Computed values

Q: What does band alignment (HSE06, as a correction to r²SCAN+U+rVV10) give for a (010)-oriented double perovskite NiO6Sr2U surface (remark: about 1.9 eV more on a face of like energy)?
A: The barrier for electrons from InP by HSE06 at the most stable face is 0.73 eV.

Task: estimate the band alignment (HSE06, as a correction to r²SCAN+rVV10) result for a (11-1)-oriented NdO6RuSr2 surface (space group C2/m) (remark: from the mean of two faces 0.7 eV apart; about 1.4 eV less on a face of like energy; 4f levels left out).
Answer: barrier for electrons from InP by HSE06 at the most stable face 1.63 eV

Q: What does band alignment (HSE06, as a correction to r²SCAN+rVV10) give for the (001) surface of RbCuZrTe3 (space group P21/m) (remark: about 2.5 eV more on a face of like energy)?
A: The barrier for electrons from InP by HSE06 at the most stable face is -0.31 eV.

Task: estimate the band alignment (HSE06, as a correction to r²SCAN+U+rVV10) result for a (10-10)-oriented hexagonal NiO3Sr surface (remark: the crystal distorts in a learned potential).
Answer: barrier for electrons from InP by HSE06 at the most stable face 1.65 eV and barrier for holes from InP by HSE06 at the most stable face -0.04 eV